- pristine Ru(0001), reaction HfCp(NMe2)3 → Hf(C5H5)(NMe2)2* + NMe2* (HfCp(NMe2)3 = (cyclopentadienyl)tris(dimethylamido)hafnium) at a full inhibitor layer of methanesulfonic acid (bound by MeSO3H → CH3SO3* + ½ H2; 5.7 per nm²), less one molecule per cell,, 1.57 nm² periodic slab model: optB88-vdW//r²SCAN+rVV10 (remark: not checked against measurements; a structure isn't fully relaxed; from a constrained structure, not a true saddle; the inhibitors move aside, over an unknown barrier) E_TS relative to the separated reactants 2.82 eV, activation barrier relative to the adsorbed state 3.69 eV, change in transition-state energy due to the inhibitor (inhibited − uninhibited, most favorable site on each) 4.52 eV
- tantalum adatom on titanium (0001): RPBE (remark: the same calculation in r2SCAN+rVV10 missed its lab check on barriers) E_d (hopping, easiest direction) 0.052 eV
- Al(Me-amd)(CH3)2 adsorbed on Rh(111), Me-amd: N,N'-dimethylacetamidinate: optB88-vdW//rev-vdW-DF2 (remark: the same calculation in rev-vdW-DF2 missed its lab check; some starts fell apart, so it may be short-lived) energy of adsorption (negative = exothermic) -2.49 eV, formation energy referenced to solid Al and gas-phase CH₄, NH₃ and H₂ 1.81 eV
- Sn substituting for Ga, with H added, near the a-Al₂O₃/a-InGaZnO₄ interface, 0.6 Å into the a-InGaZnO₄ from interface 1: TASK (remark: one site in one model; a metastable level in HSE06; the glass itself may hold the carrier; includes a wider rearrangement of the stack; the same calculation in HSE06 missed its lab check) E(+1/0) − E_V, with E_V of amorphous InGaZnO₄ 0.61 eV
- the gas-phase oxidative addition PtCl2(CO) + CH4 → PtH(CH3)Cl2(CO): transition-state theory with Eckart tunneling on r²SCAN-D4//ωB97X-D3(BJ) (remark: the same calculation in ωB97M-V missed its lab check on rates; may be far slower at low pressure) log10 of the high-pressure-limit rate constant (cm³ molecule⁻¹ s⁻¹) at 100 °C -20.0, log10 of the high-pressure-limit rate constant (cm³ molecule⁻¹ s⁻¹) at 200 °C -18.4, log10 of the high-pressure-limit rate constant (cm³ molecule⁻¹ s⁻¹) at 300 °C -17.3, log10 of the high-pressure-limit rate constant (cm³ molecule⁻¹ s⁻¹) at 400 °C -16.5
- a free-standing (201) film of 5 cation layers cut from antipolar orthorhombic (Pbca) ZrO2, indexed on a 10.1 × 5.3 × 5.1 Å cell, bare: one-shot HSE06 on r²SCAN+rVV10 orbitals and geometries (remark: not checked against measurements) parent-crystal ΔE vs. bulk monoclinic (P21/c) 54.5 meV per cation
- gas-phase ion-pair process e⁻ + Mo(OH)₃ → Mo(OH)₂⁺ + OH⁻ + e⁻: ωB97M-V//ωB97X-D3(BJ) (remark: not checked against measurements) thermodynamic threshold (T = 0 K) 9.80 eV
- monoclinic gallia, substitutional Ni impurity at the Ga site (Ni_Ga), gallium site having 6 oxygen neighbours, mean distance 2.00 Å, excess of spin-up over spin-down worth 1 μB at charge 0 and 2 μB at charge -1: HSE06 (remark: a lower electronic state was found; such values missed their lab check) E(q = 0, R_eq of q = -1) − E(q = 0, R_eq of q = 0) 1.10 eV, Huang–Rhys factor on the q = 0 potential energy surface, starting from the q = -1 structure 21, effective vibrational energy ħΩ of the charge 0 state along the 0/-1 configuration coordinate 46 meV, E(q = -1, R_eq of q = 0) − E(q = -1, R_eq of q = -1) 1.20 eV, Huang–Rhys factor on the q = -1 potential energy surface, starting from the q = 0 structure 25, effective vibrational energy ħΩ of the charge -1 state along the 0/-1 configuration coordinate 43 meV
- O vacancy with added F near the amorphous HfO₂/amorphous In₃GaZn₂O₈ interface, 0.5 Å into the a-In₃GaZn₂O₈ from interface 1: r2SCAN (remark: one site in one model; not checked against measurements) F binding energy at fixed charge state q = +1 (free-atom reference, positive = bound) 6.38 eV, fluorine binding energy (positive when bound, relative to the free atom) for E_F at the bottom of the conduction band of amorphous In₃GaZn₂O₈ 5.51 eV
- three-coordinated Si defect (2 × Si, 1 × O neighbors) near the interface of Si(001) with a SiO₂/HfO₂ stack, SiO₂ next to the Si, 0.5 Å into the Si from interface 4, the lower (001) face of Si against SiO2, total charge 0, reaction: Si• + H2 → Si-H + H: HISS (remark: one path at one site in one model; the released atom ends up bonded, not free; the same calculation in HSE06 missed its lab check) E_a (forward) 1.01 eV
- H-covered InN(0001) surface, reaction SiH4(g) + H* → SiH3* + H2(g) (exchange with a surface group; the molecule's Si atom gives one of its own H atoms to the leaving group, and takes the surface's) at a surface In atom, H adatoms at 0.75 per surface atom, 1.30 nm² cell: r²SCAN+rVV10 ZPE contribution to the adsorption energy of the precursor state before reaction 0.02 eV, zero-point vibrational energy (ZPVE) correction to the reaction energy between separated reactants and separated products -0.07 eV
- reaction of WF₆ with HI to form WF₅I and HF in the gas phase: PBE0-D3(BJ)//ωB97X-D3(BJ) (remark: the same calculation in ωB97M-V missed its lab check on activation energies; part of the path wasn't followed, so the barrier may be higher) activation enthalpy at 298 K relative to the separated reactants on the singlet surface 115.4 kJ mol⁻¹